Simulation summary

PBEsol predicts that Sn on Al's site in RuAl (Pm-3m) (remark: not checked against measurements) has a relative formation energy of Sn (most stable site = 0) under extreme Ru-rich conditions, at which a native defect forms at no energy cost of 0.00 eV, a relative formation energy of Sn (most stable site = 0) under extreme Al-rich conditions, at which a native defect forms at no energy cost of 0.22 eV and a ΔE_f relative to the most stable Sn site (midpoint chemical potentials) of 0.00 eV.